GGA-PBEsol predicts that the (0001) surface of C40 TaSi2 in P6422 (8.7 Å film) has a mean nearest-neighbor separation of 2.577 Å, a slab thickness between the outermost nuclei of 6.716 Å and a shortest interatomic distance of 2.529 Å.

GGA-PBE gives the (11-20) face of C1 In2 O1 in P3m1, trigonal (3.7-Å-thick slab) a mean nearest-neighbor separation of 2.108 Å, a slab thickness between the outermost nuclei of 2.674 Å and a shortest interatomic distance of 2.089 Å.

GGA-PBEsol gives the (110) face of P1 Pb1 S1 Y1 in P4/mmm, tetragonal (11.5-Å-thick slab) a mean nearest-neighbor separation of 2.786 Å, a slab thickness between the outermost nuclei of 8.726 Å and a shortest interatomic distance of 2.679 Å.

GGA-PBE predicts that the (111) surface of Au in Im-3m (12.4 Å film) has a mean nearest-neighbor separation of 2.770 Å, a slab thickness between the outermost nuclei of 10.96 Å and a shortest interatomic distance of 2.725 Å.

r²SCAN predicts that the (11-20) face of alpha-NaFeO2-type potassium bismuth disulfide (8.2-Å-thick slab) has a mean nearest-neighbor separation of 2.716 Å, a slab thickness between the outermost nuclei of 6.878 Å and a shortest interatomic distance of 2.555 Å.

PBE+D3(BJ) predicts that a free-standing 2D crystal of indium(II) sulfide in P6$_3$/mmc, hexagonal (number of layers: 3) has a mean nearest-neighbor separation of 2.529 Å, a vertical distance between the top and bottom atoms of 21.34 Å and an average spacing between neighboring layers of 8.084 Å.

GGA-PBE gives the (100) surface of Sr2CuO3 in Immm (5.3 Å film) a mean nearest-neighbor separation of 2.081 Å, a slab thickness between the outermost nuclei of 3.743 Å and a shortest interatomic distance of 1.957 Å.

GGA-PBEsol gives the (010) face of Al2 Ga1 N3 in Imm2, orthorhombic (18.7-Å-thick slab) a mean nearest-neighbor separation of 1.880 Å, a slab thickness between the outermost nuclei of 17.27 Å and a shortest interatomic distance of 1.791 Å.

PBE+D3(BJ) predicts that a free-standing 2D crystal of ordered WS$_{1.5}$Se$_{0.5}$ in Pm, monoclinic (number of layers: 2) has a mean nearest-neighbor separation of 2.429 Å, a vertical distance between the top and bottom atoms of 9.473 Å and an average spacing between neighboring layers of 6.164 Å.

GGA-PBE gives a thin film exposing the (010) face of zirconium oxide (t ≈ 8 Å, outermost Zr atoms replaced with Ti) a mean nearest-neighbor separation of 1.958 Å, a vertical distance between the top and bottom atoms of 6.658 Å and a distance from a substituted site to the nearest host atom in the film of 1.795 Å.

GGA-PBE predicts that the (11-20) face of C2 I1 Y3 in P-3m1, trigonal (5.6-Å-thick slab) has a mean nearest-neighbor separation of 2.506 Å, a slab thickness between the outermost nuclei of 4.716 Å and a shortest interatomic distance of 2.238 Å.

LDA predicts that the (100) face of Ta1 W5 in P2/m, monoclinic (10.9-Å-thick slab) has a mean nearest-neighbor separation of 2.616 Å, a slab thickness between the outermost nuclei of 9.532 Å and a shortest interatomic distance of 2.486 Å.

r²SCAN gives the (010) face of marcasite-type ruthenium diantimonide in Pnnm, orthorhombic (16.7-Å-thick slab) a mean nearest-neighbor separation of 2.613 Å, a slab thickness between the outermost nuclei of 15.44 Å and a shortest interatomic distance of 2.508 Å.

GGA-PBE gives the (11-20) face of O3-sodium cobalt oxide (5.9-Å-thick slab) a mean nearest-neighbor separation of 1.986 Å, a slab thickness between the outermost nuclei of 5.021 Å and a shortest interatomic distance of 1.844 Å.

GGA-PBEsol predicts that the (110) face of Bi1 Li1 Pd2 in P4/mmm, tetragonal (7.2-Å-thick slab) has a mean nearest-neighbor separation of 2.711 Å, a slab thickness between the outermost nuclei of 5.176 Å and a shortest interatomic distance of 2.600 Å.

GGA-PBEsol gives the (110) face of As2 In3 P1 in C222$_1$, orthorhombic (5.7-Å-thick slab) a mean nearest-neighbor separation of 2.557 Å, a slab thickness between the outermost nuclei of 5.017 Å and a shortest interatomic distance of 2.462 Å.